Crystal, System, Functional, Remark, Transition level (+/-) below Ec [eV]
chlorine substituting for oxygen in amorphous InGaZnO4, "at an O site originally bonded to Ga at 1.93 Å, Zn at 1.95 Å, Ga at 1.97 Å", HSE06, a learned potential made the glass; not checked against measurements; one site in one model; includes a lasting rearrangement of the glass, -0.99